First-principles data

hafnium nickel phosphide (HfNi7P2) [I4/mmm, no. 139] by DFT (r2SCAN) -> electron occupation of the 5d subshell per hafnium atom 3.2, band center ε_5d − E_F of occupied Hf states -3.41 eV, electron occupation of the 3d subshell per nickel atom 8.8, band center ε_3d − E_F of occupied Ni states -2.50 eV, electron occupation of the 3p subshell per phosphorus atom 3.9, band center ε_3p − E_F of occupied P states -5.83 eV
CaFeZrNbO7 [C2/c, no. 15] by r2SCAN+U -> electron occupation of the 2p subshell per oxygen atom 5.0, VBM-referenced center of mass of the occupied O 2p partial DOS -2.71 eV